Computed values

[DFT-r2SCAN] IrPtSi2, (100) film, about 7 Å thick (on the ordered crystal's own axes): WF = 4.96 eV
[DFT-PBEsol] C, sheet (remark: doubtful): WF = 4.32 eV
[DFT-PBEsol] wurtzite MgO in P63mc, (10-10) surface, 14.3 Å film: surface energy σ = 1.41 J/m²; vs experiment: MgO (Fm-3m): mean surface energy 1 J/m² (298 K, in vacuum or inert gas)
[DFT (LDA)] ordered In0.8Al0.2P in R3m, (11-20) surface plane, 8.2 Å slab: E_vac − E_VBM = 5.52 eV
[DFT-PBEsol] Mg2VBr6 (magnesium vanadium bromide) in P-31m, Mn incorporated on the Mg sublattice (Mn_{Mg}), 1 of 6 replaced: net spin magnetization integrated over the cell = 14 Bohr magnetons, largest local spin magnetic moment μ_spin = 4.357 Bohr magnetons
[DFT-r2SCAN] ordered Ga0.5Al0.5P in P3m1, (11-20) surface plane, 5.7 Å slab: E_vac − E_VBM = 5.97 eV
[PET-OMAD-S (machine-learned potential)] GeSi2C2Sn in Cm, (010) surface plane, 5.2 Å slab: surface energy σ = 1.46 J/m²
[DFT-PBEsol] AlB2 (aluminum boride) in P6/mmm, (11-20) surface plane, 7.5 Å slab: WF = 4.90 eV
[DFT-PBEsol] Si3N4, (0001) film, ≈7 Å thick, N → As substitution at the outermost N sites: calculated band gap = 1.15 eV
[revPBE] Y2AlSnSi2 (yttrium aluminum tin silicide) in C2/m, (010) surface plane, 4.2 Å slab: WF = 3.02 eV
[DFT-PBEsol] NbO2 (niobium oxide) in I4_1/a, neutral H in an interstitial position (H_{i}), 24-atom simulation cell: largest host-atom relaxation distance = 0.360 Å
[DFT-PBEsol] Te in P3_121, (0001) surface plane, 11.9 Å slab (remark: doubtful): calculated Eg (direct) = 0.693 eV; vs experiment: bulk Te (hexagonal, P3121): band gap 0.33 eV
[DFT-r2SCAN] ordered GaP0.6As0.4 in I-4m2, (100) surface plane, 5.9 Å slab: E_vac − E_CBM = 4.83 eV
[DFT-PBEsol] LuFeGaO4 (lutetium iron gallium oxide) in R3m: largest local spin magnetic moment μ_spin = 3.606 Bohr magnetons
[DFT-PBE] HfC (hafnium carbide) in I4/mmm, neutral C vacancy (V_{C}), 32-atom supercell at -0.8% (001) epitaxial strain: electronic density of states near the Fermi level (within about 0.4 eV) = 0.186 states/eV per atom
[DFT-PBEsol] Sn5CGe4 in Imm2: volume per atom = 25.6 Å³ per atom